## the aqueous oxidation of the Ge-Ge bond of GeH3-GeH3 (a cluster model of germanium) by ClO⁻, 3 further explicit waters, etchant at 1 mol/L, one-step oxidation
ωB97M-V/C-PCM//B3LYP-D4 results
remark: this method missed its lab check; only the oxidant's O transfer was searched, and its Cl transfer may be much faster; ωB97M-V's barriers for Ge and SiGe are far above those from measured etch rates
Gibbs energy barrier at 25 °C (largest rise from the reactants or any minimum reached first): 122.3 kJ/mol
log10 of the Eyring rate per bond in s⁻¹ (25 °C, 1 mol/L of etchant): -8.6

## Ge–N bond scission in GeF3-NHGe(OH)3 (oxidized Ge nitride surface cluster) by aqueous HF in the presence of H3O⁺, reactants plus 3 explicit H2O, preformed etchant complex conc. 1 M, associative mechanism, alt. to lowest path found
r2SCAN-D4/SMD//B3LYP-D4 results
remark: this method missed its lab check; rough, as a constrained structure stands in for a saddle
Gibbs energy barrier at 25 °C (largest rise from the reactants or any minimum reached first): 47.2 kJ/mol

## Ge-O bond breaking by H3PO4(aq) in GeO2 modeled as a Ge(OH)3-OGe(OH)3 cluster, no added explicit water, 1 mol L⁻¹ etchant, associative reaction path
r2SCAN-D4/SMD//B3LYP-D4 results
remark: this method missed its lab check
Gibbs energy barrier at 25 °C (largest rise from the reactants or any minimum reached first): 35.9 kJ/mol
log10 of the Eyring rate per bond in s⁻¹ (25 °C, 1 mol/L of etchant): 6.5

## Si-C bond-breaking step in wet etching of low-k SiCOH (modeled by the Si(OSiH3)2(OH)-CH3 cluster) by aqueous NH2O⁻, 3 additional explicit water molecules, 1 M etchant, associative mechanism, second alternative to the lowest pathway found
ωB97M-V/C-PCM//B3LYP-D4 results
remark: this method missed its lab check
Gibbs energy barrier at 25 °C (largest rise from the reactants or any minimum reached first): 158.4 kJ/mol

## the aqueous oxidation of the Si-Ge bond of SiF3-Ge(SiH3)3 (a cluster model of SiGe) by HO2⁻, 3 further explicit waters, etchant at 1 mol/L, multistep oxidation
r2SCAN-D4/SMD//B3LYP-D4 results
remark: this method missed its lab check; ωB97M-V's barriers for Ge and SiGe are far above those from measured etch rates
Gibbs energy barrier at 25 °C (largest rise from the reactants or any minimum reached first): 18.1 kJ/mol
log10 of the Eyring rate per bond in s⁻¹ (25 °C, 1 mol/L of etchant): 9.6